* Bi2Sb2Se3Te3, Bi_Te^{0} (3-fold site) in a sheet, 20-site supercell: DFT-r2SCAN (remark: doubtful) electron affinity (EA) 4.93 eV
* GeMgSr(0 0 1) surface (#62), t_film = 4.2 Å: DFT-r2SCAN electron affinity (EA) 1.87 eV
* Cl3In, Ti_In in a sheet, site fraction 1/8: HSE03 electron affinity (EA) 4.52 eV
* AsHg2K2Sb(11-20) surface (#156), t_film = 9.3 Å: PBEsol+D3(BJ) electron affinity (EA) 3.09 eV
* S4SnZr (#12), isolated sheet, thickness 1 layer: r2SCAN+D3(BJ) electron affinity (EA) 5.29 eV
* Li2O(0 0 1) surface (#136), t_film = 10.7 Å: r2SCAN+D4 electron affinity (EA) 1.44 eV
* double perovskite Ca2NiO6W(0 1 0) surface, t_film = 11.0 Å: r2SCAN+rVV10 electron affinity (EA) 3.97 eV
* Pt4S2Se3Te3, sheet: HSE06+D3(BJ) (remark: doubtful) electron affinity (EA) 3.97 eV
* PtSSe (Cm), sheet, 2 layers: rVV10 (remark: doubtful) electron affinity (EA) 5.02 eV
* CaP3(1 0 0) surface (#12), t_film = 7.9 Å: mBEEF electron affinity (EA) 4.14 eV
* Ca2LaO6Sb(0 0 1) surface (#14), t_film = 8.2 Å: r2SCAN+D4 (remark: doubtful: the cells may differ in a second way, such as a distortion that only some of them made, so their differences needn't come from the stated change) electron affinity (EA) 1.15 eV
* AsBa3Na3Sb2(10-10) surface (#189), t_film = 21.6 Å: optB86b-vdW electron affinity (EA) 2.55 eV
* ClRhTe, isolated sheet: DFT-HSE06 electron affinity (EA) 4.11 eV
* AlAsO4(1 0 0) surface (#4), t_film = 8.9 Å: DFT-HSE06 (remark: doubtful: a missing or small moment may come from starting with too little spin, or none) electron affinity (EA) 7.50 eV
* AlSbTe3(1 0 0) surface (#2), t_film = 8.1 Å: WC electron affinity (EA) 4.12 eV
* MgCdSeTe (R3m), (11-20) surface, 4.4 Å film: DFT-PBEsol electron affinity (EA) 3.37 eV